DFT results

We ran rev-vdW-DF2 on the reaction N2H4* → NH2NH* + H* on Mo(110) precovered with 1.1 PhMe per nm² (1.75 nm² cell) (remark: this method missed its lab check on clean surfaces' barriers; any barrier to entering the layer is left out) and found that its energy of the activated complex relative to the reactant in the gas phase is -1.03 eV.

When the CH3CH2OH* → CH2CH2OH* + H* step on the (0001) facet of Ru precovered with 1.3 hfac per nm² (1.59 nm² cell, hfac: hexafluoroacetylacetonate) is calculated with optB88-vdW//rev-vdW-DF2 (remark: the same calculation in rev-vdW-DF2 missed its lab check on clean surfaces' barriers; any barrier to entering the layer is left out), the energy of the activated complex relative to the reactant in the gas phase is -0.59 eV.